Computed values

formula	space group	theory	result
hexagonal Ba3In5	P6_3/mmc, no. 194	DFT (PBEsol)	density of states within about 0.4 eV of the Fermi level 0.559 states/eV per atom
tetragonal MnRu5Al4	P4/mmm, no. 123	PET-OMat-S (machine-learned potential)	formation energy -0.5 eV/atom